Calculated properties

r2SCAN+rVV10 gives the reaction Cl* + Si2H6 → SiH3* + SiH3Cl on Si0.5Ge0.5(100)-(2×1) with the dangling bond of each dimer atom saturated by one Cl (1.22 nm² surface unit cell) (remark: this method missed its lab check on barriers; one random arrangement of the alloy) a transition-state energy (relative to the separated reactants) of 1.52 eV.
CCSD(T)//ωB97X-D3(BJ) gives the gas-phase dissociative electron attachment e⁻ + RuF2(OH) → RuF2⁻ + OH (remark: not checked against measurements) a thermochemical threshold energy at 0 K of 0.39 eV.
HSE06 on r2SCAN geometries gives an O atom (bonded to 1 In, 1 Ga and 1 Zn; 3.44 Å from the defect) at interstitial H (charge -1; as a hydroxyl; nearest metals Ga at 2.4 Å, In at 2.5 Å, In at 2.8 Å, In at 3.2 Å and Zn at 3.3 Å) in a-InGaZnO4 (cooling rate 3 K/ps) (remark: such values missed their lab check; a learned potential made the glass; it may ionize in a larger cell; metals trap two of the electrons, and in HSE06 such forms are almost never as stable as charge +1; includes a lasting rearrangement of the glass; the sign means little, as η is near 1) a quadrupole coupling C_Q of ¹⁷O of 4.98 MHz.
DFT-PBEsol gives the band of the antisymmetric N-H stretch of NH2 bonded to Si (the higher in wavenumber of 2 such; one mode per cell) on amorphous Si3N4 surface terminated with 4.3 NH2 and 4.3 NH groups per nm² (1.2 nm² supercell) (remark: not checked against measurements; one small patch, and a learned potential made the glass; rough, from few k-points) an infrared intensity (per cell, summed over both in-plane directions) of 76 km/mol.
scalar-relativistic LDA predicts that an isolated pair of neutral Co and Ag atoms (lowest electronic state found, relative to the separate atoms) (remark: not checked against measurements) has an interaction energy (0.7 Å apart) of 571.0 eV, an interaction energy (0.8 Å apart) of 333.8 eV, an interaction energy (0.9 Å apart) of 204.4 eV, an interaction energy (1 Å apart) of 128.3 eV, an interaction energy (1.1 Å apart) of 81.08 eV and an interaction energy (1.2 Å apart) of 50.96 eV.
rev-vdW-DF2 predicts that an adlayer of SiH3 on Si-terminated TiSi(210) (axes b < c < a) (0.97 nm² cell) (remark: not checked against measurements) has a mean formation energy per adsorbate (8.2 per nm², against SiH4(g) and H2(g)) of -0.44 eV.
DFT-r2SCAN gives an O atom (bonded to 3 In; 3.36 Å from the defect) at interstitial H (charge +1; as a hydroxyl; nearest metals In at 2.3 Å, In at 2.6 Å, In at 2.7 Å, In at 2.7 Å and Ga at 3.0 Å) in amorphous In-Ga-Zn-O (In:Ga:Zn = 2:2:1) (remark: such values missed their lab check; a learned potential made the glass; includes a lasting rearrangement of the glass) a quadrupole coupling C_Q of ¹⁷O of 3.79 MHz and a field-gradient asymmetry η of 0.85.
ωB97M-V//ωB97X-D3(BJ) predicts that the gas-phase dissociation Ge(vinyl)⁺ → Ge⁺ + C2H3 (remark: not checked against measurements) has a dissociation energy at 0 K of 3.93 eV.
DFT-r2SCAN gives an O atom (bonded to 2 In and 2 Zn at 1.95 to 2.51 Å) in amorphous In-Ga-Zn oxide (In:Ga:Zn = 4:2:3) (defect-free, quenched sample 1) (remark: such values missed their lab check; a learned potential made the glass) a quadrupole coupling C_Q of ¹⁷O of -3.17 MHz and a field-gradient asymmetry η of 0.36.
PBEsol (partly with r2SCAN force constants) + T-matrix and Boltzmann transport predicts that an Al_In center in indium(III) arsenide (charge state 0, 1×10²⁰ defects per cm³) (remark: the same calculation in r2SCAN missed its lab check; the host's gap nearly or wholly closes in this functional) has a lattice thermal conductivity at 200 K of 24.2 W/(m K), a lattice thermal conductivity at 400 K of 11.6 W/(m K) and a lattice thermal conductivity at 600 K of 7.28 W/(m K).
DFT-HSE06 gives W on Ga's site with added H near the interface of amorphous SiO2 on amorphous InGaZnO4 (model 2) (6.8 Å into the amorphous InGaZnO4 from interface 1) (remark: one site in one model; includes a wider rearrangement of the stack; an unsure charge correction; not checked against measurements) a binding energy (positive if bound) relative to interstitial H 5.0 Å into the amorphous InGaZnO4 (Fermi level at the VBM of amorphous InGaZnO4) of 0.78 eV and a binding energy (positive if bound) relative to interstitial H 5.0 Å into the amorphous InGaZnO4 (Fermi level at the CBM of amorphous InGaZnO4) of 0.78 eV.
DFT-HSE06 predicts that missing O atom with Cl added, near the boundary of amorphous Al2O3 on amorphous InGaZnO4 (distance from interface 2 into the amorphous InGaZnO4: 0.7 Å) (remark: one site in one model; a lower structure may be missing; not checked against measurements) has a passivation reaction energy (negative if exothermic) exchanging atoms with Cl2 molecules (Fermi level at mid-gap of amorphous InGaZnO4) of -0.63 eV and a passivation reaction energy (negative if exothermic) from HCl, releasing 1/2 H2 (Fermi level at mid-gap of amorphous InGaZnO4) of 0.35 eV.
B2GP-PLYP-D3(BJ)//ωB97X-D3(BJ) predicts that dissociative electron capture by gaseous WCl2(NH2) to form the WCl2⁻ anion and neutral NH2 (remark: not checked against measurements; a ground state's spin is unsure) has a thermochemical threshold energy at 0 K of 2.31 eV.
DFT-HSE06 gives the (N_O–H_i) defect complex in zinc(II) oxide (charge +1, spin 1/2, about Cs symmetry, nucleus: O with 4 Zn at 1.96 to 1.98 Å, 3.22 Å from the atom with the most spin, mean of 2 alike) a net p spin on the atom (in its PAW sphere) of 0.018 electrons.
r2SCAN+rVV10 predicts that zinc blende AlN with Zn on 18.8% of the cation sites and compensating vacancies on 6.25% of the N sites (stress-free, one quasi-random Al39Zn9N45 cell) has an effective coordination number of Al of 3.8, a mean bond length of Al of 1.881 Å, an effective coordination number of Zn of 3.3, a mean bond length of Zn of 1.964 Å, an effective coordination number of N of 3.9 and a mean bond length of N of 1.892 Å.
transition-state theory on optB88-vdW//r2SCAN+rVV10 predicts that the reaction HfCp2Me2 → Hf(C5H5)2Me* + Me* (HfCp2Me2 = bis(cyclopentadienyl)dimethylhafnium) on clean copper (111) surface (A = 0.88 nm², P = 10 Pa) (remark: r2SCAN+rVV10 missed its lab check on sticking probabilities; a lower path may exist; the product can fall back, so it assumes a further step that takes 1 s; with estimated vibrations) has a log10 of the net rate per site in s⁻¹, ignoring competing reactions (150 °C) of -7.7, a log10 of the net rate per site in s⁻¹, ignoring competing reactions (250 °C) of -9.0, a log10 of the net rate per site in s⁻¹, ignoring competing reactions (350 °C) of -9.8 and a log10 of the net rate per site in s⁻¹, ignoring competing reactions (450 °C) of -10.4.
LAK on r2SCAN geometries gives Si3Ge (P-4m2) with Ga on 4.17% of the Si sites (1.5×10²¹ cm⁻³) (ordered alloy, periodic array of neutral dopants, site beside 2 Si and 2 Ge, at the undoped r2SCAN lattice, site symmetry mm2, no spin-orbit coupling) (remark: not checked against measurements; another form is close in energy, and other methods may prefer it) a number of free holes per dopant of 1.
DFT-HSE06 gives a Sr_Ti center in anatase titania (remark: the host's gap is unsure) a transition level above valence band (0/-2) of 1.62 eV and a transition level below conduction band (0/-2) of 2.06 eV.
transition-state theory with Eckart tunneling on ωB97M-V//ωB97X-D3(BJ) predicts that the gas-phase reaction MoOCl4 + cyclo[OSiH2OSiH2OSiH2] → MoO(OSiH2OSiH2OSiH2Cl)Cl3 (second reactant: a molecular model of a siloxane ring of three Si; surface modeled: silica) (remark: not checked against measurements) has a log10 of the reaction probability per collision (100 °C, high-pressure limit) of -14.8, a log10 of the reaction probability per collision (200 °C, high-pressure limit) of -12.9, a log10 of the reaction probability per collision (300 °C, high-pressure limit) of -11.6 and a log10 of the reaction probability per collision (400 °C, high-pressure limit) of -10.6.
DFT (LDA) predicts that Gd,Ge-codoped t-ZrO2 (P42/nmc) with 6.25% Gd and 3.12% Ge on the cation sublattice and 1.56% of O sites vacant for charge compensation (zero pressure, one Zr29Gd2GeO63 SQS) (remark: the same calculation in r2SCAN+rVV10 missed its lab check) has a mean static permittivity (at fixed strain) of 32.9, a lowest principal static permittivity (at fixed strain) of 23.8, a middle principal static permittivity (at fixed strain) of 35.2 and a highest principal static permittivity (at fixed strain) of 39.5.
r2SCAN+rVV10 gives the removal of one surface atom as H2O(g) on initially bare bixbyite In2O3(111), after adsorbing 5.1 HBr per nm² (1.78 nm² cell) (remark: not checked against measurements; a rebuilt layer, which a real surface needn't reach; an upper bound) a removal energy (at the easiest site found, with any ligands taken from the surface) of 0.97 eV.
rev-vdW-DF2 gives the elementary step SiClN(CH3)2* + * → SiN(CH3)2* + Cl* on tetragonal MoSi2(112) with Si termination a Si-Cl distance in the transition state (breaking bond) of 2.34 Å, a magnitude of the transition state's imaginary frequency (rigid slab) of 95 cm-1, a net Bader charge on the adsorbate in the transition state of -0.61 e and a zero-point correction to the forward barrier of -0.03 eV.
LAK + Landauer transport gives the Σ19 (32-50) twin boundary in WC-type WC (remark: the same calculation in r2SCAN missed its lab check on pure metals' clean boundaries) a specific resistance of 11.3 fΩ m², a mean electron reflection probability of 69.6 % and a Landauer conductance per area of 0.06162 ×10¹⁵ S/m².
rev-vdW-DF2//r2SCAN+rVV10 predicts that bis(ethylcyclopentadienyl)ruthenium adsorbed on a full inhibitor layer of butylphosphonic acid (bound by BuPO3H2 + OH* → PC4H10O3* + H2O; 5.6 per nm²) on Cu2O(100) with 5.6 bridging OH per nm² (a model of copper's native oxide) (1.43 nm² cell) (remark: not checked against measurements; crowded by its periodic images) has a molecular adsorption energy (negative if bound) of -0.46 eV.